ordered ZnSe0.5Te0.5 in P3m1, No. 156, +3% axial strain in the [0001] direction
functional: Stillinger-Weber (force field)
lowest zone-centre optic mode frequency (negative when imaginary): 75.58 cm^-1

Cd2Zn2Se3Te in Pmm2, No. 25, [001], [010] shear strain component = +2.4%
functional: Stillinger-Weber (force field)
lowest zone-centre optic mode frequency (negative when imaginary): 65.02 cm^-1

ScGa2N3 in P3m1, No. 156, using the ScIn2N3 cell parameters
functional: PET-OMAD-S (machine-learned potential)
lowest zone-centre optic mode frequency (negative when imaginary): 106.6 cm^-1

rutile SnO2, -3% strain along [001], no Poisson relaxation
functional: PBEsol
remark: doubtful
lowest zone-centre optic mode frequency (negative when imaginary): 70.83 cm^-1

MnCo2 in P-3m1, No. 164, under 2.5 GPa pressure
functional: PET-OMAD-S (machine-learned potential)
lowest zone-centre optic mode frequency (negative when imaginary): 137.7 cm^-1

GaTe, atomically thin sheet, strained +3% along both in-plane axes
functional: r2SCAN
lowest zone-centre optic mode frequency (negative when imaginary): 46.31 cm^-1

Mn2FeCo in Pmmm
functional: MEAM (force field)
remark: doubtful: it relaxed to a cell whose proportions differ from the given one's by over 8%
lowest zone-centre optic mode frequency (negative when imaginary): 84.70 cm^-1

Cd3Zn3S5Se in P3m1, No. 156
functional: PET-OMat-S (machine-learned potential)
lowest zone-centre optic mode frequency (negative when imaginary): 29.67 cm^-1

CaSnO3 in R-3, +1% uniaxial strain along [0001]
functional: PBEsol
lowest zone-centre optic mode frequency (negative when imaginary): 150.5 cm^-1
relative permittivity εr (electronic contribution, averaged over directions): 3.875
directionally averaged long-wavelength refractive index: 1.969
ne − no: -0.088

SiGe5 in P2_1, No. 4
functional: GFN1-xTB (tight binding)
lowest zone-centre optic mode frequency (negative when imaginary): 54.46 cm^-1

CdI2-type HfSe2, -1.5% strain along [11-20], no Poisson relaxation
functional: LDA
lowest zone-centre optic mode frequency (negative when imaginary): 98.36 cm^-1

half-Heusler ScAuSn, +3% strain along [001], no Poisson relaxation
functional: PBE
lowest zone-centre optic mode frequency (negative when imaginary): 135.1 cm^-1